compound; space group; system; theory; remark; result
Zr₄S₂Te₅Se; P1; -; r2SCAN+D3(BJ); -; "mean density of states in a window of roughly ±0.4 eV centred on EF 0.158 states/eV per atom; mixing energy relative to Zr₂SSe₃ and Zr₂STe₃ in the Cm structure 0.573 meV per atom"
Y₄Zr₃TaAs₄; C2/m; -; LAK; -; mean density of states in a window of roughly ±0.4 eV centred on EF 0.753 states/eV per atom
CuC₂As₃; Cmcm; -; r2SCAN+D3(BJ); -; mean density of states in a window of roughly ±0.4 eV centred on EF 0.306 states/eV per atom
La₂Ni₂AsP; Amm2; -; DFT (PBEsol); -; mean density of states in a window of roughly ±0.4 eV centred on EF 0.553 states/eV per atom
Cr₂WNi₉; P3̄m1; -; DFT (PBEsol); -; "mean density of states in a window of roughly ±0.4 eV centred on EF 0.967 states/eV per atom; spin polarization near the Fermi level 58.64 %; G_VRH 111.0 GPa; VRH-averaged elastic modulus E 287.6 GPa; highest Γ-point phonon frequency of the simulation cell 291.3 cm⁻¹; highest spin magnetic moment among all atomic sites 2.477 Bohr magnetons"
NiPdAu₂In₈; I4/mmm; -; DFT (PBEsol); -; "mean density of states in a window of roughly ±0.4 eV centred on EF 0.366 states/eV per atom; G_VRH 26.49 GPa; VRH-averaged elastic modulus E 71.94 GPa; second-order elastic constant C11 117.1 GPa; second-order elastic constant C12 67.40 GPa; second-order elastic constant C13 67.83 GPa"
TaNbGa₂; Pm; -; DFT-LDA; -; "mean density of states in a window of roughly ±0.4 eV centred on EF 0.279 states/eV per atom; mixing energy relative to NbGa and TaGa in the Cmcm structure -2.116 meV per atom"
ZrTe; P-6m2; -; DFT (PBEsol); -; mean density of states in a window of roughly ±0.4 eV centred on EF 0.258 states/eV per atom
Ca₂CuAuGa; Cm; -; HSE12s; -; "mean density of states in a window of roughly ±0.4 eV centred on EF 0.381 states/eV per atom; mixing energy relative to Ca₂Cu₂Ga and Ca₂Au₂Ga in the Immm structure -21.82 meV per atom"
ScAl₃AsS₃; Immm; -; DFT-LDA; -; mean density of states in a window of roughly ±0.4 eV centred on EF 0.490 states/eV per atom
BeRuTi₂; P4/mmm; -; r2SCAN meta-GGA; -; mean density of states in a window of roughly ±0.4 eV centred on EF 0.408 states/eV per atom
MgTeSe₄; P2/c; -; vdW-DF2; -; mean density of states in a window of roughly ±0.4 eV centred on EF 0.575 states/eV per atom
Li₂RuGa₃; R3̄m; -; r2SCAN meta-GGA; -; "mean density of states in a window of roughly ±0.4 eV centred on EF 0.303 states/eV per atom; highest Γ-point phonon frequency of the simulation cell 356.3 cm⁻¹"
Y₆In₃PN₂; C2/m; same cell size and shape as Sc₆In₃PN₂; vdW-DF2; -; mean density of states in a window of roughly ±0.4 eV centred on EF 0.444 states/eV per atom
In6P3NSb2; P3m1; -; r2SCAN meta-GGA; -; mean density of states in a window of roughly ±0.4 eV centred on EF 0.092 states/eV per atom
NiSn4; Fmmm; -; DFT (PBEsol); -; mean density of states in a window of roughly ±0.4 eV centred on EF 0.477 states/eV per atom
Cd₂MnO₃; P6₃mc; -; r2SCAN meta-GGA; not the ground state; "mean density of states in a window of roughly ±0.4 eV centred on EF 0.096 states/eV per atom; spin polarization near the Fermi level 65.32 %"
CdPbSnSe₂Te; Imm2; -; WC; -; mean density of states in a window of roughly ±0.4 eV centred on EF 0.129 states/eV per atom
Zn2SnPbSb4; I-4; -; N12; -; "mean density of states in a window of roughly ±0.4 eV centred on EF 0.136 states/eV per atom; mixing energy relative to ZnSnSb₂ and ZnPbSb₂ in the I4̄2d structure 0.808 meV per atom"
RuGa₂; P4/mmm; -; HSE06 hybrid DFT; -; "mean density of states in a window of roughly ±0.4 eV centred on EF 0.289 states/eV per atom; G_VRH 75.97 GPa; VRH-averaged elastic modulus E 194.7 GPa; highest Γ-point phonon frequency of the simulation cell 319.3 cm⁻¹; ν (Hill average) 0.281; polycrystalline longitudinal elastic wave velocity vl 5.592 km s⁻¹"
Zr₅TaAl₃C₃; Cm; -; rev-vdW-DF2; -; mean density of states in a window of roughly ±0.4 eV centred on EF 0.455 states/eV per atom
TaNb₃Se₈; R3m; -; r2SCAN+D3(BJ); -; "mean density of states in a window of roughly ±0.4 eV centred on EF 0.637 states/eV per atom; highest Γ-point phonon frequency of the simulation cell 277.3 cm⁻¹"
V₃PdCu; Fmm2; -; r2SCAN meta-GGA; -; mean density of states in a window of roughly ±0.4 eV centred on EF 0.873 states/eV per atom
CsKO₂Cl; Cm; -; BEEF-vdW; doubtful: the average over energy may be far from the value at the Fermi level itself, and can even change the other way; mean density of states in a window of roughly ±0.4 eV centred on EF 1.086 states/eV per atom
PtPdSe₄; P1̄; -; DFT-LDA; -; mean density of states in a window of roughly ±0.4 eV centred on EF 0.353 states/eV per atom
ruthenium monosilicide; R3̄m; -; DFT-LDA; -; mean density of states in a window of roughly ±0.4 eV centred on EF 0.149 states/eV per atom
Hf₄RhAu; P4/mmm; -; WC; -; mean density of states in a window of roughly ±0.4 eV centred on EF 0.629 states/eV per atom
PbSi₂; P2/m; same cell size and shape as SnSi₂; r2SCAN meta-GGA; -; mean density of states in a window of roughly ±0.4 eV centred on EF 0.138 states/eV per atom
TaVCu₆Zn₄; I4/mmm; -; AM05; -; mean density of states in a window of roughly ±0.4 eV centred on EF 0.495 states/eV per atom
SrPt₂Al₉; P6/mmm; -; DFT-LDA; -; mean density of states in a window of roughly ±0.4 eV centred on EF 0.378 states/eV per atom
Mg2NiAl3; P63/mmc; -; r2SCAN+rVV10; -; mean density of states in a window of roughly ±0.4 eV centred on EF 0.299 states/eV per atom
Sc₄Si₃Ge; Cm; -; rSCAN; -; mean density of states in a window of roughly ±0.4 eV centred on EF 0.490 states/eV per atom